Simulation summary

Task: estimate the r2SCAN result for orthorhombic NbBBi (Cmcm).
Answer: modulus of rigidity (G) 26 GPa and modulus of elasticity 67 GPa